Calculated properties

## Fe₃Ge (111) surface (#221)
r2SCAN results
WF: 4.65 eV

## Mn2Ir (I4/mmm), (103) surface
r2SCAN results
WF: 4.78 eV

## Al₄CuRh₃ (103) surface (#123)
r2SCAN results
WF: 4.71 eV

## AlGa₄Co (100) surface (#140), no spin
r2SCAN results
WF: 4.32 eV

## Ti₅B₄S₃ (0001) surface (#187)
PBEsol results
WF: 5.19 eV

## PtRhMn₂ (011) surface (#47)
r2SCAN results
WF: 4.25 eV

## Sc₅Si₂Bi₂ (100) surface (#64)
r2SCAN+rVV10 results
WF: 4.39 eV

## Hg₂La (10-11) surface (#194)
r2SCAN results
WF: 3.04 eV

## CoYSi₂ (100) surface (#11)
r2SCAN results
WF: 3.06 eV

## L11 PtCu (R-3m), (02-21) surface
r2SCAN results
WF: 5.17 eV

## GaVTi₂ (110) surface (#63)
r2SCAN results
WF: 4.10 eV

## ZnGeSb₂ (011) surface (#14)
r2SCAN+rVV10 results
WF: 4.33 eV

## SnAuCu₂ (101) surface (#59)
PBEsol results
WF: 4.40 eV

## WMn5Al2 (P4/mmm), (112) surface
r2SCAN results
WF: 4.48 eV

## Ba2MgSe4 (C222), (010) surface
r2SCAN+rVV10 results
WF: 3.84 eV

## GaFe₄S₈ (100) surface (#216), no spin
PBEsol results
WF: 5.11 eV